DFT results

rhombohedral InGaO3 (space group R32), neutral hydrogen in an interstitial position, calculated in a cell of 40 atoms by PBE -> largest atomic shift in the host crystal 0.242 Å
rhombohedral Al4HfZrC5 (space group R3m), neutral interstitial carbon, calculated in a cell of 33 atoms by RPBE -> density of states N(E) averaged over approximately EF ± 0.4 eV 0.121 states/eV per atom
monoclinic SnSiO4 (space group C2) by PBEsol -> Debye temperature from elastic constants 252.6 K
2H-Ge, (11-20) facet, 16.2 Å thick hydrogen-passivated film by PBE -> surface energy referenced to the bulk and molecular H2 0.327 J/m2
kappa-Fe3AlC (space group Pm-3m) by PBEsol -> density of states N(E) averaged over approximately EF ± 0.4 eV 1.035 states/eV per atom, DOS spin polarization near EF -33.09 %, C11 459.7 GPa, maximum atom-resolved spin moment 0.491 μ_B
WMoS3Se, Sc substituting for Mo in a sheet, 25% Sc by WC (remark: doubtful: the moment doesn't fit the electron count, so bands are partly filled on this k-mesh) -> total spin magnetic moment of the cell 0.545 μ_B, maximum atom-resolved spin moment 0.074 μ_B
monoclinic Ge3Si3N8 (space group C2), neutral germanium monovacancy (site 2 of 2), calculated in a cell of 28 atoms by WC -> total spin magnetic moment of the cell 4 μ_B, maximum atom-resolved spin moment 0.581 μ_B
cubic Si7Ge (space group P-43m), substitutional antimony impurity at the germanium site, sublattice concentration 1/4 by LDA (remark: doubtful) -> total spin magnetic moment of the cell 0.000 μ_B, maximum atom-resolved spin moment 0.000 μ_B
monoclinic Sb2SSeTe (space group Pm), two-dimensional (2D) nanosheet, layer count 2 by PBEsol+D3(BJ) (remark: doubtful) -> electron affinity χ 4.43 eV
rhombohedral InAlSb2 (space group R3m), (11-20) facet, thickness t = 6.7 Å by LDA -> valence band maximum below the vacuum level 4.96 eV
Pd (space group Fm-3m), (001) surface, 11.7 Å film by MEAM (force field) -> surface energy per unit area 1.73 J/m2 [measured: Pd (fcc, Fm-3m): mean surface energy = 2.1 J/m²]
2H-MoTe2, two-dimensional (2D) nanosheet, layer count 4 by LDA -> cleavage energy 0.25 J/m2